Q: What does scalar-relativistic LDA give for the Ti–Xe pair (neutral atoms, isolated) (most stable electronic state found, E = 0 for the dissociated atoms) (remark: not checked against measurements)?
A: The E_int at R = 1.2 Å is 82.24 eV, the E_int at R = 1.3 Å is 56.95 eV, the E_int at R = 1.4 Å is 39.56 eV, the E_int at R = 1.5 Å is 27.24 eV, the E_int at R = 1.6 Å is 18.66 eV and the E_int at R = 1.8 Å is 8.537 eV.

Task: estimate the scalar-relativistic PBE0 result for an isolated pair of neutral Be and Cs atoms (lowest electronic state found, relative to the separate atoms) (remark: not checked against measurements).
Answer: E_int at R = 0.9 Å 86.80 eV, E_int at R = 1 Å 60.89 eV, E_int at R = 1.1 Å 42.93 eV, E_int at R = 1.2 Å 30.19 eV, E_int at R = 1.3 Å 21.20 eV and E_int at R = 1.4 Å 14.95 eV

Q: What does scalar-relativistic MP2 give for the Ni–Hg pair (neutral atoms, isolated) (most stable electronic state found, E = 0 for the dissociated atoms) (remark: not checked against measurements; far from CCSD(T), as second order isn't enough)?
A: The E_int at R = 2.2 Å is -1.180 eV.

Task: estimate the scalar-relativistic Hartree-Fock result for an isolated pair of neutral Y and Cs atoms (lowest electronic state found, relative to the separate atoms) (remark: not checked against measurements).
Answer: E_int at R = 2.4 Å 3.707 eV, E_int at R = 2.6 Å 2.140 eV, E_int at R = 2.8 Å 1.247 eV, E_int at R = 3 Å 0.705 eV and E_int at R = 3.25 Å 0.301 eV

Task: estimate the scalar-relativistic ωB97M-V result for an isolated pair of neutral Rh and Ag atoms (lowest electronic state found, relative to the separate atoms) (remark: not checked against measurements).
Answer: E_int at R = 2.4 Å -1.598 eV

Q: What does scalar-relativistic Hartree-Fock give for the C–As pair (neutral atoms, isolated) (most stable electronic state found, E = 0 for the dissociated atoms) (remark: not checked against measurements)?
A: The E_int at R = 1.5 Å is -0.763 eV.

Q: What does scalar-relativistic MP2 give for the Be–Pb pair (neutral atoms, isolated) (most stable electronic state found, E = 0 for the dissociated atoms) (remark: not checked against measurements)?
A: The E_int at R = 0.3 Å is 2165.0 eV, the E_int at R = 0.35 Å is 1484.1 eV, the E_int at R = 0.4 Å is 1046.3 eV, the E_int at R = 0.45 Å is 759.8 eV, the E_int at R = 0.5 Å is 567.5 eV and the E_int at R = 0.6 Å is 337.7 eV.

Q: What does scalar-relativistic MP2 give for the V–Os pair (neutral atoms, isolated) (most stable electronic state found, E = 0 for the dissociated atoms) (remark: not checked against measurements; lacks spin-orbit coupling, which matters here)?
A: The E_int at R = 1 Å is 121.9 eV and the E_int at R = 1.1 Å is 68.21 eV.